{"compound": "BaAuSbSe3", "space_group": "P2_1/m, no. 11", "system": "Cd incorporated on the Sb sublattice (Cd_Sb), substituted fraction x = 1/4", "method": "DFT (PBEsol)", "DOS near EF (about ±0.4 eV) [states/eV per atom]": 0.165}
{"compound": "cobalt nickel platinum silicide Co2NiPt3Si6", "space_group": "Pm, no. 6", "method": "DFT (r2SCAN)", "DOS near EF (about ±0.4 eV) [states/eV per atom]": 0.263, "formation energy referenced to the P21/m phases of CoNi2Si3 and CoPt2Si3 [meV/atom]": 12.44}
{"compound": "intermetallic AuInBi", "space_group": "C2/m, no. 12", "method": "DFT (PBEsol)", "DOS near EF (about ±0.4 eV) [states/eV per atom]": 0.373, "shear modulus (VRH average) [GPa]": 14.70, "Young's modulus (Voigt–Reuss–Hill average) [GPa]": 40.86, "Voigt-Reuss-Hill Poisson ratio ν_VRH": 0.390, "aggregate compressional wave velocity VP [km s⁻¹]": 2.696, "transverse sound velocity vt of the polycrystalline aggregate [km s⁻¹]": 1.145}
{"compound": "SrPdCuAsSb", "space_group": "Cmme", "method": "BEEF-vdW", "DOS near EF (about ±0.4 eV) [states/eV per atom]": 0.437}
{"compound": "intermetallic MgY3Ag4", "space_group": "P4/mmm, no. 123", "system": "neutral Mg vacancy (V_Mg), calculated in a cell of 32 atoms", "method": "DFT (PBEsol)", "DOS near EF (about ±0.4 eV) [states/eV per atom]": 0.762}
{"compound": "scandium nickel germanide Sc3Ni4Ge4", "space_group": "Immm, no. 71", "system": "Si incorporated on the Ge sublattice (Si_Ge) (9-fold site), substituted fraction x = 1/12", "method": "r²SCAN+rVV10", "DOS near EF (about ±0.4 eV) [states/eV per atom]": 0.507}
{"compound": "A15 V3Sn", "space_group": "Pm-3n", "system": "Ti substituting for Sn, 25% Ti", "method": "DFT-LDA", "DOS near EF (about ±0.4 eV) [states/eV per atom]": 1.198}
{"compound": "Zr2AuZn", "space_group": "I4/mmm", "system": "Mg substituting for Zn, 1 in 8", "method": "vdW-DF3-opt2", "DOS near EF (about ±0.4 eV) [states/eV per atom]": 0.978}
{"compound": "Ti4Ni2O", "space_group": "Fd-3m", "system": "Mo substituting for Ti (16-fold site), 1 in 16", "method": "DFT-LDA", "DOS near EF (about ±0.4 eV) [states/eV per atom]": 1.031, "spin polarisation in the vicinity of the Fermi level [%]": 0.52, "total magnetic moment per cell [μB]": 0.583, "maximum local spin moment [μB]": 0.073}
{"compound": "YHfCu4", "space_group": "P4/mmm", "method": "r²SCAN+SOC", "DOS near EF (about ±0.4 eV) [states/eV per atom]": 0.363}
{"compound": "intermetallic Zr2MoRh", "space_group": "Fm-3m, no. 225", "system": "neutral Zr-on-Rh antisite defect (Zr_Rh), calculated in a cell of 32 atoms", "method": "r²SCAN-L", "remark": "doubtful", "DOS near EF (about ±0.4 eV) [states/eV per atom]": 0.731}
{"compound": "zirconium aluminum niobium carbide ZrAlNb2C3", "space_group": "Cm, no. 8", "method": "SCAN", "DOS near EF (about ±0.4 eV) [states/eV per atom]": 0.332}
{"compound": "chromium gallium titanium selenide Cr3GaTiSe8", "space_group": "R3m, no. 160", "system": "neutral Ti-on-Cr antisite defect (Ti_Cr), calculated in a cell of 26 atoms", "method": "DFT (PBEsol)", "DOS near EF (about ±0.4 eV) [states/eV per atom]": 0.270, "spin polarisation in the vicinity of the Fermi level [%]": -20.90, "total magnetic moment per cell [μB]": 14.03, "maximum local spin moment [μB]": 2.743}
{"compound": "intermetallic PdAuBi6", "space_group": "R-3, no. 148", "system": "neutral Bi-on-Au antisite defect (Bi_Au), calculated in a cell of 32 atoms", "method": "HSE03", "DOS near EF (about ±0.4 eV) [states/eV per atom]": 0.481}
{"compound": "intermetallic CaPd6Cu6", "space_group": "C2/m, no. 12", "system": "neutral Cu vacancy (V_Cu) (site 2 of 2), calculated in a cell of 26 atoms", "method": "HSE03", "DOS near EF (about ±0.4 eV) [states/eV per atom]": 0.245}
{"compound": "platinum palladium germanide Pt2PdGe", "space_group": "Fmmm, no. 69", "method": "DFT (r2SCAN)", "DOS near EF (about ±0.4 eV) [states/eV per atom]": 0.326}
{"compound": "chromium hafnium carbide Cr2Hf2C3", "space_group": "P-1, no. 2", "system": "Co incorporated on the Cr sublattice (Co_Cr), substituted fraction x = 1/10", "method": "DFT (PBEsol)", "DOS near EF (about ±0.4 eV) [states/eV per atom]": 0.564}
{"compound": "ordered Ga1.5Al0.5NAs", "space_group": "Pm, no. 6", "system": "neutral N vacancy (V_N) (next to 2 Al and 2 Ga), calculated in a cell of 32 atoms", "method": "hybrid DFT (HSE06)", "DOS near EF (about ±0.4 eV) [states/eV per atom]": 0.108}
{"compound": "ordered Zr0.5Ti0.5Au3", "space_group": "C2/m, no. 12", "system": "neutral Au vacancy (V_Au) (next to 8 Au, 3 Ti and 1 Zr), calculated in a cell of 32 atoms", "method": "DFT (PBEsol)", "DOS near EF (about ±0.4 eV) [states/eV per atom]": 0.650}
{"compound": "Ti2CSi", "space_group": "P6_3/mmc, no. 194", "system": "neutral C self-interstitial (C_i), calculated in a cell of 32 atoms", "method": "DFT (PBEsol)", "DOS near EF (about ±0.4 eV) [states/eV per atom]": 0.344}
{"compound": "gamma-TiAl", "space_group": "P4/mmm", "system": "As substituting for Al, 1 in 16", "method": "hybrid DFT (HSE06)", "DOS near EF (about ±0.4 eV) [states/eV per atom]": 0.540}
{"compound": "titanium vanadium tin sulfide TiVSn2S8", "space_group": "P2/m, no. 10", "method": "DFT-LDA", "DOS near EF (about ±0.4 eV) [states/eV per atom]": 0.401, "spin polarisation in the vicinity of the Fermi level [%]": 40.06, "maximum local spin moment [μB]": 0.938}
{"compound": "beta-Ta2N", "method": "DFT (PBEsol)", "DOS near EF (about ±0.4 eV) [states/eV per atom]": 0.364}
{"compound": "In4Al2N5As", "space_group": "Cm, no. 8", "system": "neutral In vacancy (V_In) (site 1 of 4), calculated in a cell of 36 atoms", "method": "DFT (r2SCAN)", "DOS near EF (about ±0.4 eV) [states/eV per atom]": 0.195}